First-principles data

According to GGA-PBEsol, Pt substituting for Cd in CdAs2 (I4122) (1 in 8) has a substitution energy of 0.75 eV.
At the r2SCAN+rVV10 level, a Re-on-Ag substitution in chalcopyrite AgAlTe2 (on 1 of 8 sublattice sites) (remark: doubtful: it includes the strain energy of another functional's geometry) shows a substitution energy of 4.62 eV.
At the r2SCAN meta-GGA level, a Sc-on-Ti substitution in ilmenite NiTiO3 (R-3) (on 1 of 8 sublattice sites) (remark: not the ground state) shows a substitution energy of 1.03 eV.
At the DFT-LDA level, a Pb-on-Al substitution in cubic Cu7Al intermetallic (Fm-3m) (on 1 of 4 sublattice sites) shows a substitution energy of 2.22 eV.
According to HSE06 hybrid DFT, a Sr-on-La substitution in hexagonal LaIr intermetallic (P63/mmc) (on 1 of 16 sublattice sites) has a substitution energy of 1.67 eV.
According to GGA-PBEsol, In substituting for Pb (site 2 of 2) in Pb2TiSnO6 (R3) (1 in 8) (remark: doubtful: it relaxed to a cell whose proportions differ from the given one's by over 8%) has a substitution energy of 1.01 eV.
At the GGA-PBEsol level, a Hf-on-Sc substitution (5-fold site) in rhombohedral scandium zinc oxide (Sc2Zn2O5) (R3m) (on 1 of 8 sublattice sites) shows a substitution energy of 1.46 eV.
According to PET-OMat-S (machine-learned potential), a Ti-on-Al substitution (site 2 of 3) in monoclinic indium gallium aluminum phosphide (In2Ga3Al3P8) (Pm) (on 1 of 6 sublattice sites) has a substitution energy of 0.71 eV.